DFT results

compound, space group, system, functional, remark, result
scandium indium aluminum nitride Sc2InAlN4, No. 47, under 15 GPa pressure, DFT (PBEsol), -, directional harmonic mean hole mass ⟨1/mh*⟩⁻¹ 0.438 m_0
ordered Hf0.5Zr0.5O2, No. 7, "-4.5% (001) biaxial strain, out-of-plane dimension fixed", BLYP, doubtful, directional harmonic mean hole mass ⟨1/mh*⟩⁻¹ 1.287 m_0
Cl2OSr2, No. 65, under 1.5 GPa pressure, GLLB-SC, doubtful, directional harmonic mean hole mass ⟨1/mh*⟩⁻¹ 3.042 m_0
ordered Ga1.5Al0.5O3, No. 8, -, TASK, -, directional harmonic mean hole mass ⟨1/mh*⟩⁻¹ 3.065 m_0
ordered W0.5Mo0.5S2, No. 160, +2% isotropic strain within the (0001) plane, GFN1-xTB (tight binding), -, directional harmonic mean hole mass ⟨1/mh*⟩⁻¹ 0.600 m_0; energy difference ΔE with respect to the unstrained lattice 8.781 meV atom⁻¹; average of the two in-plane principal stresses (tension taken as positive) 4.001 GPa
tantalum vanadium selenide TaVSe5, No. 6, -1% isotropic strain within the (001) plane, GLLB-SC, -, directional harmonic mean hole mass ⟨1/mh*⟩⁻¹ 1.189 m_0
Pb2BiTaO6, Amm2, -, DFT (PBEsol), -, directional harmonic mean hole mass ⟨1/mh*⟩⁻¹ 0.593 m_0
barium titanium tin oxide Ba2TiSnO6, No. 123, uniaxial strain ∥ [001]: -1.2%, LDA+U, doubtful, directional harmonic mean hole mass ⟨1/mh*⟩⁻¹ 1.138 m_0
ordered Sc0.5In0.5N, No. 10, -, DFT (PBEsol), -, directional harmonic mean hole mass ⟨1/mh*⟩⁻¹ 0.587 m_0
SnS2, Fd-3m, -, DFT (PBEsol), -, directional harmonic mean hole mass ⟨1/mh*⟩⁻¹ 0.798 m_0; isotropic shear modulus μ (Hill approximation) 27.13 GPa; Hill-averaged Young's modulus 66.74 GPa; C11 66.30 GPa; C12 28.67 GPa
Fe2GeS2Se, No. 7, "uniaxial strain ∥ [001]: -2.4%, transverse dimensions constant", GLLB-SC, -, directional harmonic mean hole mass ⟨1/mh*⟩⁻¹ 0.538 m_0
lead zirconium titanium oxide Pb2ZrTiO6, No. 123, under 6 GPa pressure, r²SCAN+rVV10, -, directional harmonic mean hole mass ⟨1/mh*⟩⁻¹ 0.444 m_0